Simulation summary

Fe6Co3PdNi2 [P4/mmm, tetragonal] | SevenNet-0 (machine-learned potential) | wavenumber of the lowest-lying optical phonon at the Brillouin zone centre (negative if imaginary) 43.75 cm-1
UFe2P2 [P4/nmm, tetragonal] | MACE-MPA-0 (machine-learned potential) | wavenumber of the lowest-lying optical phonon at the Brillouin zone centre (negative if imaginary) 61.99 cm-1